| Compound | Symmetry | Case | Theory | Remark | E_surf [J/m²] |
|---|---|---|---|---|---|
| Pd2InAl | P4/mmm | (110) surface, 4.3 Å film | HSE | doubtful: it includes the strain energy of another functional's geometry | 1.2 |
| (110)-oriented La₂OSe₂ surface | Cmc2₁ | 8.0 Å film | r²SCAN | - | 0.8 |